- near-interfacial V_O in an amorphous SiO₂/InGaZnO₄ bilayer, both layers amorphous, in the amorphous InGaZnO₄, 0.7 Å away from interface 2: TASK (remark: one site in one model; one charge is only metastable; the glass itself may hold the carrier; the same calculation in HSE06 missed its lab check) ε(0/-1) − E_VBM, a-InGaZnO₄ 3.19 eV
- HfO₄Zr (#7), S replacing O (SO), polar orthorhombic phase, Hf and Zr in alternate (001) planes, charge -1, spin 1/2, on the O site with 1 Hf and 2 Zr at a mean 2.11 Å, about C1 symmetry, nucleus: Zr with 6 O at 2.10 to 2.38 Å and 1 S at 2.37 Å, with the most spin: PBEsol on HSE06 geometries (remark: not checked against measurements) C_Q(⁹¹Zr) -45.1 MHz
- tetragonal Al₃Ti (#139), Sᵢ diffusion, along [001], the slowest diffusion direction: r²SCAN + harmonic transition-state theory (remark: not checked against measurements; one saddle of the network is mostly a move of host atoms, with an assumed prefactor; most of the impurity would be trapped at vacancies, so a measured diffusivity would be lower) log₁₀[D(100 °C)/(m² s⁻¹)] -18.9, log₁₀[D(400 °C)/(m² s⁻¹)] -12.6, log₁₀[D(800 °C)/(m² s⁻¹)] -9.6, diffusion E_a (local Arrhenius slope, 400 °C) 1.06 eV, log₁₀[D₀/(m² s⁻¹)] at 400 °C -4.6
- CH₃CH₂I* → C₂H₅* + I* on Rh(111) precovered with 3.0 PF₃/nm², simulation cell of 1.01 nm² in the surface plane: harmonic transition-state theory on optB88-vdW//rev-vdW-DF2 (remark: the same calculation in rev-vdW-DF2 missed its lab check on clean surfaces' barriers) log10(k_f/s⁻¹) at 200 °C 6.6, log10(k_f/s⁻¹) at 300 °C 7.7, log10(k_f/s⁻¹) at 400 °C 8.4, log₁₀(k_−1/s⁻¹), reverse step, per site with θ = 1 for each reacting adsorbate, T = 300 °C -3.1
- amorphous SiO₂ with 1.4 free OH per nm², reaction Si(SCH3)2* + CH3SH(g) → Si(SCH3)3* + H* (on O) at a top Si atom (originally bonded to 4 O), lateral cell area of 1.45 nm²: ωB97M-V//r²SCAN+rVV10 (remark: not checked against measurements; a state is an ion pair, not a neutral adsorbed molecule; a state may be metastable; another Si also takes a fifth neighbour, which the equation doesn't show; one patch of a glass that a learned potential made; the site is in a strained three-membered ring; the surface is metastable, as it has a lower form) energy of reaction for ligand uptake -0.28 eV
- atomic N adsorbed on Ir(111) precovered with 1.9 (EtCp) per nm², 1.61 nm² cell: RPBE//rev-vdW-DF2 (remark: the same calculation in rev-vdW-DF2 missed its lab check on clean surfaces) reaction energy of formation from gaseous NH₃ and gaseous H₂ 1.14 eV
- amorphous gallium zinc oxide with an atomic Ga:Zn ratio of 1:1, Zn atom (neighbours O at 1.91, 1.92, 1.99 and 2.13 Å; nearest metal Zn at 2.77 Å; 3.87 Å from the defect) at an O vacancy (charge +2; the missing O was bonded to 3 Ga; nearest metals Ga at 1.8 Å, Ga at 2.2 Å, Ga at 2.5 Å, Zn at 2.9 Å and Zn at 3.8 Å): r²SCAN ΔSCF (remark: not checked against measurements; a learned potential made the glass; includes a lasting rearrangement of the glass; without the cell's charged background, about 0.2 eV higher per unit of positive charge) Zn 2p core-level shift (CLS) from the mean Zn binding energy in the pristine film 0.31 eV
- hexagonal La2O3 (P-3m1), Zn on La's site, charge +1, spin 1, about Cs symmetry, nucleus: La with 7 O at 2.34 to 2.79 Å, 2.79 Å from the atom with the most spin, mean of 2 alike: r²SCAN on HSE06 geometries (remark: a lower, rearranged state exists; the isotropic part lacks core polarization) isotropic hyperfine constant a_iso of ¹³⁹La -6.16 MHz, anisotropic ¹³⁹La hyperfine coupling constant b (A∥ = a + 2b) -0.67 MHz
- reaction Co(tmeda)Cl2* → Co(tmeda)Cl* + Cl* on Co/Si-terminated CoSi(100) precovered with 3.8 I per nm², 1.56 nm² cell, tmeda: tetramethylethylenediamine: harmonic transition-state theory on r²SCAN+rVV10//rev-vdW-DF2 (remark: the same calculation in rev-vdW-DF2 missed its lab check on clean surfaces' barriers; the energy of spin polarization is rev-vdW-DF2's; the search may have missed a lower arrangement of the layer; the slab's lower magnetic state isn't used; may be too fast, as any rise to the separated fragments isn't counted; may be off by tenths of an eV, from the treatment of spin) log10(k_f/s⁻¹) at 200 °C 6.6, log10(k_f/s⁻¹) at 300 °C 7.5, log10(k_f/s⁻¹) at 400 °C 8.2
- gas-phase proton-transfer reaction NbCl₅ + CH₃CH₂OH → Nb(CH₃CH₂O)Cl₄ + HCl: ωB97X-D3(BJ) bond length r(Nb–Cl) (reactant 1, reacting bond) 2.30 angstrom, Nb-Cl Mayer BO (reacting bond, reactant 1) 1.13, Hirshfeld charge q_Nb in reactant 1 0.74 e, separation between the H and O atoms of the second reactant's reacting bond 0.96 angstrom, Mayer bond order (MBO) of the reactive H–O bond in the second reactant 0.98
- unsupported 8-cation-layer (101) slab cleaved from ferroelectric o-ZrO₂ (Pca21), polar c axis, 1×2 supercell, 1 OH⁻ adsorbed on the positive surface and as many H⁺ on the negative surface per 74 Å² cell: PBEsol on r²SCAN+rVV10 geometries (remark: not checked against measurements; includes the effect of the field from its faces' net charge; the bare film is only metastable) reaction energy relative to the bare film per pair of charges added to the surfaces, with uptake of H₂O (negative if favorable) -3.340 eV
- α-Al₂O₃ (#167), defect pair of Y replacing Al and C replacing O (YAl–CO), charge 0, spin 1, about C1 symmetry, nucleus: Al with 5 O at 1.84 to 2.02 Å and 1 C at 2.10 Å, 2.1 Å from the atom with the most spin: HSE06 (remark: the isotropic part lacks core polarization) smallest-magnitude principal component of A(²⁷Al) 25.0 MHz, intermediate-magnitude principal component of A(²⁷Al) 25.3 MHz, aluminum-27 A-tensor principal value with the largest magnitude 42.1 MHz
- TaCl₅ on anatase TiO₂(101) after fluorination to 5.2 terminal and 5.2 bridging F per nm², associative (non-dissociative) adsorption at 0.86 nm⁻²: r²SCAN+rVV10 (remark: not checked against measurements) energy of adsorption, negative when adsorption is favorable -0.69 eV
- amorphous gallium zinc oxide with an atomic Ga:Zn ratio of 2:1, Ga atom (neighbours O at 1.82, 1.87 and 1.89 Å; H at 1.59 Å; nearest metal Zn at 2.95 Å; 1.59 Å from the defect) at an O vacancy holding one H (charge +1; as H on metal; the missing O was bonded to 2 Ga and 1 Zn; nearest metals Ga at 1.9 Å, Zn at 2.0 Å, Ga at 2.5 Å, Ga at 2.5 Å and Zn at 3.5 Å): LAK ΔSCF on r²SCAN geometries (remark: not checked against measurements; a learned potential made the glass; includes a lasting rearrangement of the glass; without the cell's charged background, about 0.2 eV higher per unit of positive charge) Ga 2p core-level shift (CLS) from the mean Ga binding energy in the pristine film 0.33 eV
- (001)-oriented ferroelectric PbZr₀.₅Ti₀.₅O₃ film (P4mm) sandwiched between short-circuited iridium-terminated IrAl(001) electrodes, 16 cation planes thick, ending in (Zr,Ti)O2 below and PbO above, ordered alloy, CsCl-type IrAl strained to fit the film, abrupt single-domain model: r²SCAN+rVV10 (remark: not checked against measurements; the electrode is strained by up to 5.7%; carriers spilled into the film in r2SCAN+rVV10, so barriers and fields reflect a pinned band edge, not the interface) top-contact voltage for zero energy difference between opposite polarizations, to linear order 0.44 V
- Ge(111):H (1 H per top Ge), etch step (*Ge)SiCl3 + HF(g) → *GeH + SiCl3F(g) (HF breaking the last Si-Ge back bond), periodic slab with a lateral area of 1.25 nm²: r²SCAN+rVV10 Si-F distance at the transition state (a bond that the reaction forms) 1.88 Å, Ge-H distance at the transition state (a bond that the reaction forms) 1.81 Å, fluorine–hydrogen separation in the transition state for the bond that breaks 1.22 angstrom, silicon–germanium separation in the transition state for the bond that breaks 2.74 angstrom, lower-bound value of the transition structure's imaginary frequency 958 cm⁻¹
- fluorinated wurtzite ZnO(10-10), with 11.9 F per nm², band of the antisymmetric Zn-F stretch of F bonded to three Zn (mixed with the skeletal bend at Zn bonded to four F and O; skeletal bend at Zn bonded to two F and two O; 10 modes per cell), lateral cell size 1.3 nm²: PBEsol (remark: such values missed their lab check in r2SCAN+rVV10; less sure, as it couples to atoms that were held) intensity-weighted band center in the harmonic approximation 359 cm⁻¹
- HfO2 (Pca21), interstitial H next to interstitial H, charge -2, C1 symmetry, local vibrational mode: the 3rd highest of 6: r2SCAN mode kinetic energy fraction on the defect H with the longer nearest-neighbor H–Hf distance 0.94, mode kinetic energy fraction on the defect H with the shorter nearest-neighbor H–Hf distance 0.03
- reaction H2* + Cl* → HCl* + H* on Si-terminated C54-TiSi2(111) precovered with 10.3 Cl per nm², simulation cell of 1.36 nm² in the surface plane: rev-vdW-DF2 (remark: the layer has a lower arrangement that the search missed; the barrier may be far too high, as the path may not begin at the reactant's lowest pose; the surface itself rearranges; may include a further rebuilding of the surface; a lower path, on which other bonds change too, may exist) H–H separation in the transition state of the bond undergoing scission 1.01 angstrom, H–Cl distance in the transition state, forming bond 1.55 angstrom, modulus of the imaginary harmonic frequency of the transition structure on a rigid slab 215 cm⁻¹, net Bader charge on the adsorbate in the activated complex -0.59 e, ZPVE correction to the forward barrier height 0.00 eV
- the reaction Si3H8* → SiH3SiH2* + SiH3* on Ru/Si-terminated CsCl-type RuSi(110) precovered with 6.2 CO per nm², 0.97 nm² cell: r²SCAN+rVV10//rev-vdW-DF2 (remark: not checked against measurements; it may split as it lands) surface reaction energy ΔE, each adsorbate in its own cell -1.36 eV
- amorphous In-Zn oxide (In:Zn = 1:5), In atom (bonded to 5 O; 3.32 Å from the defect) at an O vacancy (charge 0; the missing O was bonded to 4 Zn; nearest metals Zn at 1.6 Å, Zn at 1.8 Å, Zn at 1.8 Å, Zn at 2.2 Å and Zn at 2.7 Å): r2SCAN (remark: such values missed their lab check, which had only other elements; a learned potential made the glass; it may ionize in a larger cell; the sign means little, as η is near 1) ¹¹⁵In quadrupolar coupling constant C_Q -149 MHz, quadrupolar asymmetry 0.91
- transition state of the gas-phase protolysis SiH(N(CH3)2)3 + HBr → SiBr(N(CH3)2)3 + H2, on the singlet potential energy surface: ωB97X-D3(BJ) imaginary frequency magnitude 435 cm⁻¹, internuclear distance R(Si–H) of the additional bond between the two reactant fragments 2.04 angstrom, Mayer bond order of the extra silicon–hydrogen bond connecting the two reactant fragments 0.17, total Hirshfeld charge of the reactant 1 fragment 0.41 e
- N₂H₄* → 2 NH₂* on CO-precovered Ru(0001) (9.8 CO/nm²), simulation cell of 1.02 nm² in the surface plane: r²SCAN+rVV10//rev-vdW-DF2 (remark: the same calculation in rev-vdW-DF2 missed its lab check on clean surfaces' barriers; any barrier to entering the layer is left out) transition-state energy referenced to the vapour-phase reactant -1.59 eV
- amorphous mixed oxide of indium, gallium and zinc in the atomic proportions 3:2:1, O atom (bonded to 1 In and 2 Zn; 2.55 Å from the defect) at interstitial H (charge -1; as a hydroxyl; nearest metals Ga at 2.5 Å, In at 2.6 Å, Zn at 2.6 Å, Zn at 3.0 Å and In at 3.1 Å): HSE06 on r²SCAN geometries (remark: such values missed their lab check; a learned potential made the glass; it may ionize in a larger cell; metals trap two of the electrons, and in HSE06 such forms are almost never as stable as charge +1; includes a lasting rearrangement of the glass) ¹⁷O quadrupole coupling constant (C_Q) 6.43 MHz